ZrBaTe₃ (Pnma) was studied in rVV10 (remark: doubtful: it includes the strain energy of another functional's geometry), where its formation energy equals -1.2 eV per atom.
Sc2GaBi3 (P-6m2) was studied in DFT-PBEsol (remark: doubtful: it includes the strain energy of another functional's geometry), where its formation energy equals -0.3 eV per atom.
Within SevenNet-l3i5 (machine-learned potential), BaAl2TiO6 (R32) is found to have a formation energy of -2.7 eV per atom.
Mo₄S₃Se₄Te (P3m1) was studied in DFT (LDA) (remark: doubtful: it includes the strain energy of another functional's geometry), where its formation energy equals -0.8 eV per atom.
Pb4SSeTe2 (Pmm2) was studied in optB86b-vdW (remark: doubtful: it includes the strain energy of another functional's geometry), where its formation energy equals -0.5 eV per atom.
Sn₂MgO₅ (Cmcm) was studied in SevenNet-l3i5 (machine-learned potential), where its formation energy equals -1.9 eV per atom.
Within DFT (LDA), ZrW₃S₄Se₄ (P3m1) (remark: doubtful: it includes the strain energy of another functional's geometry) is found to have a formation energy of -0.9 eV per atom.
Within PET-OMat-S (machine-learned potential), Al₃GaNi₃Fe (P4mm) is found to have a formation energy of -0.5 eV per atom.
Sn₇Co₂La₃ (Cmmm) was studied in DFT-PBE, where its formation energy equals -0.6 eV per atom.
Within SevenNet-l3i5 (machine-learned potential), ZnMgTe₂ (P3m1) is found to have a formation energy of -0.7 eV per atom.
Within PBE+U, ZnGd₂P₃ (Pnma) is found to have a formation energy of -1.0 eV per atom.
SnGePb₄ (P3m1) was studied in DFT-PBEsol, where its formation energy equals 0.3 eV per atom.
Within PBE+U, FeCuRb₂F₆ (I4/mmm) is found to have a formation energy of -2.6 eV per atom.
pyrochlore Pb2Ta2O7 (Fd-3m) was studied in DFT-PBEsol (remark: doubtful: it includes the strain energy of another functional's geometry), where its formation energy equals -2.4 eV per atom.
Within DFT-PBE, LuYSi₂O₇ (C2) (remark: doubtful: it includes the strain energy of another functional's geometry) is found to have a formation energy of -3.2 eV per atom.
IrPtAgAl (P4mm) was studied in DFT-PBE, where its formation energy equals -0.2 eV per atom.
InAuS (Cmme) was studied in DFT-PBE (remark: doubtful: it relaxed to a cell whose proportions differ from the given one's by over 8%), where its formation energy equals -0.1 eV per atom.
W3MoSe6Te2 (Pmm2) was studied in rSCAN (remark: doubtful: it includes the strain energy of another functional's geometry), where its formation energy equals -0.5 eV per atom.
Sn₂LaKO₆ (P4/mmm) (P4/mmm starting geometry) was studied in DFT-PBE (remark: doubtful: it includes the strain energy of another functional's geometry), where its formation energy equals -2.1 eV per atom.
Within AM05, a sheet of TiSnS4 is found to have a formation energy of -0.7 eV per atom.
Al₂Cr₂MoNbC₂ (P3m1) was studied in AM05 (remark: doubtful: it includes the strain energy of another functional's geometry), where its formation energy equals -0.3 eV per atom.
Ti₂NiCo₃ (Amm2) was studied in DFT-PBE (remark: doubtful: it includes the strain energy of another functional's geometry), where its formation energy equals -0.2 eV per atom.
SnGeSi₁₄ (P-42m) was studied in DFT-PBE, where its formation energy equals 0.0 eV per atom.
Within PET-OMat-S (machine-learned potential), NbSiCSn (R3m) (remark: doubtful: it includes the strain energy of another functional's geometry) is found to have a formation energy of 0.5 eV per atom.